DFT results

| Compound | Case | Functional | Remark | Result |
|---|---|---|---|---|
| β-Si3N4(0001) (NH2: 6.0/nm², NH: 6.0/nm²) | reaction N-H* + BF3 → N-BF2* + HF (first ligand exchange), 1.50 nm² surface cell | r2SCAN+rVV10 | - | vacuum-aligned highest occupied eigenvalue of the slab in the final state without any gas-phase product -4.77 eV; E_LUMO − E_vac of the slab after reaction, with any gaseous byproduct removed -0.80 eV; Δμz per cell (z outward, surface after the step minus surface before, any gaseous product removed) -0.44 e Å |
| α-cristobalite SiO2(101) surface with 4.9 single silanol groups/nm² | reaction O-SiHCl2* + H2O → O-SiCl2(OH)* + H2 (co-reactant's ligand exchange; following O-H* + SiHCl3 → O-SiHCl2* + HCl; the grafted Si is bonded to one O of the surface), 1.63 nm² surface cell | r2SCAN+rVV10 | - | highest occupied level of the slab relative to the vacuum level before the reaction -8.08 eV; lowest unoccupied eigenvalue of the slab prior to the step (E_vac = 0) -1.37 eV; change in outward electric dipole moment per cell on forming the activated complex from the unreacted surface -0.67 e Å |
| non-crystalline Si2N2O with functional groups at areal densities of 1.7 nm⁻² (NH2), 3.4 nm⁻² (OH) and 3.4 nm⁻² (NH) | etch step (*N)(*O)2Si(NH2) + HF(g) + H2O(g) → (*N)(*O)SiF(NH2) + *OH + H2O(g) (HF breaking the Si-O back bond, with H2O as the proton's relay), Si site, starting coordination 2 O (1.63, 1.64 Å) + 2 N (1.71, 1.72 Å), rupture of the 1.63 Å bond, lateral cell area 1.18 nm² | r2SCAN+rVV10 | its edge-sharing tetrahedra may be unusually reactive; one patch of a glass that a learned potential made; one site of one small amorphous model; the surface is metastable, as it has a lower form | vacuum-aligned highest occupied level of the product slab, free of gaseous products -5.57 eV; vacuum-referenced energy of the slab's lowest unoccupied state after reaction and desorption of any volatile product -1.18 eV; outward surface dipole change per cell from before to after the step, with any gas-phase product removed 0.01 e Å |
| amorphous Al2O3 (bare surface) | etch step *AlF2 + HF(g) → *AlF2-F + H (on 1 O), where F is shared with Al (HF splitting its H-F bond; once the site has reacted with 2 HF), at a site with one Al that starts bonded to F at 1.67, F at 1.75, O at 1.87, O at 1.89 and O at 1.94 Å, 1.11 nm² cell | r2SCAN+rVV10 | one patch of a glass that a learned potential made | highest occupied level of the slab relative to the vacuum level before reaction -8.03 eV; vacuum-referenced lowest unoccupied eigenvalue of the slab prior to the step -3.64 eV |
| hydrogen-passivated Ge(100)-2×1 surface with one hydrogen atom on each dimer atom | etch step (*Ge)2(*GeH)Ge• + ClF3(g) → (*Ge)2(*GeH)GeF + ClF2(g) (the dangling bond taking F from ClF3), 1.28 nm² supercell | r2SCAN+rVV10 | its k-points omit Γ, so the gap may be too wide | highest occupied level of the slab relative to the vacuum level before reaction -4.93 eV; vacuum-referenced lowest unoccupied eigenvalue of the slab prior to the step -4.18 eV |
| bare In0.5Ga0.5As(110) | etch step *AsH + HCl(g) → Cl (on 1 In) + *AsH-H (HCl splitting its H-Cl bond; once the site has reacted with 1 HCl), 1.46 nm² cell | r2SCAN+rVV10 | its k-points omit Γ, so the gap may be too wide; the alloy is an ordered stand-in | highest occupied level of the slab relative to the vacuum level before reaction -5.61 eV; vacuum-referenced lowest unoccupied eigenvalue of the slab prior to the step -3.96 eV |
| Si0.5Ge0.5(100)-(2×1), with one H on each dimer atom | etch step (*Si)GeH3 + *Ge-H → *Si + *Ge + GeH4(g) (GeH4 leaving, with a neighbour's H; once the site has reacted with 2 H2), at the Ge that starts bonded to H at 1.53, H at 1.53, H at 1.54 and Si at 2.40 Å, whose 2.40 Å bond breaks, 1.22 nm² cell | r2SCAN+rVV10 | its k-points omit Γ, so the gap may be too wide; one random arrangement of the alloy | highest occupied level of the slab relative to the vacuum level before reaction -5.11 eV; vacuum-referenced lowest unoccupied eigenvalue of the slab prior to the step -3.30 eV |
| Si(110), with one H on each top Si atom | etch step H2O2(g) → H2O (near the surface, with no covalent bond to it) + O (on the site's own Si and its neighbour H), with the surface's Si-H (the named bond) parted (the first reaction of H2O2 near the Si-H end group's bond of (*Si)(*SiH)2SiH), 1.25 nm² cell | r2SCAN+rVV10 | its k-points omit Γ, so the gap may be too wide | highest occupied level of the slab relative to the vacuum level before reaction -5.31 eV; vacuum-referenced lowest unoccupied eigenvalue of the slab prior to the step -3.23 eV |